{"compound": "Fe₂PBr", "space_group": "P4mm, no. 99", "system": "two-dimensional crystal, 1-layer-thick film", "method": "rev-vdW-DF2", "average distance from each atom to its closest neighbor [Å]": 2.361, "geometric thickness (center to center of the outermost atoms) [Å]": 3.383, "unit-cell parameter a [Å]": 3.485}
{"compound": "ordered Cs₀.₅K₀.₅Cl", "space_group": "P4/mmm, no. 123", "method": "r2SCAN", "calculated band gap [eV]": 5.46}
{"compound": "ordered Mg₀.₂₅Zn₀.₇₅O", "space_group": "Pm, no. 6", "system": "neutral point defect Oᵢ, 32 atoms per supercell, pure elements as reference", "method": "MACE-MPA-0 (machine-learned potential)", "formation energy [eV]": 1.18}
{"compound": "Cu₃Sn", "system": "slab model of the (0001) surface, approximately 9 Å thick, with Ga on the outermost Sn sites", "method": "PBE", "average distance from each atom to its closest neighbor [Å]": 2.623, "geometric thickness (center to center of the outermost atoms) [Å]": 6.478, "substituent–host NN distance in the slab [Å]": 2.738}
{"compound": "stannite-type Cu₂CdSnS₄", "method": "r2SCAN", "unit-cell parameter a [Å]": 5.585, "lattice parameter c [Å]": 10.88, "experiment": "a = 5.586 Å (tetragonal)"}
{"compound": "Zr₂Sn₂S₄Te₃Se", "system": "two-dimensional crystal", "method": "PBE", "remark": "doubtful: it includes the strain energy of another functional's geometry", "mixing enthalpy ΔH_mix with respect to ZrSnS₂Se₂ and ZrSnS₂Te₂ in the same 2D structure [meV/atom]": -4.779}
{"compound": "PbMoO₄", "space_group": "C2/c, no. 15", "system": "neutral point defect v_Pb, 24 atoms per supercell, pure elements as reference", "method": "r2SCAN", "remark": "doubtful: it includes the strain energy of another functional's geometry", "formation energy [eV]": 5.90}
{"compound": "alpha-Sr₂VO₄(001) slab", "system": "film thickness 6.3 Å", "method": "r2SCAN", "remark": "doubtful: it includes the strain energy of another functional's geometry", "surface formation energy [J m-2]": 0.73}